Computed values

crystal, case, functional, remark, result
reaction cyclo[C(CH)CCHCHCH]* → cyclo[CCCHCHCH]* + CH* on Si-terminated ZrSi2(021) (axes c < a < b), -, optB88-vdW//rev-vdW-DF2, not checked against measurements, reaction energy with each species adsorbed separately 0.13 eV
zinc-blende aluminum antimonide, Sr substitutional on Al, HSE06, "spin-orbit coupling matters here, and is left out; not checked against measurements", (−1/0) CTL above the VBM 0.56 eV; (−1/0) CTL below the CBM 1.19 eV